KYIn2Cl6 (space group R3, No. 146) (+1.5% shear strain between [1-100] and [0001]) was studied in HSE06, where its theoretical Eg equals 4.7 eV.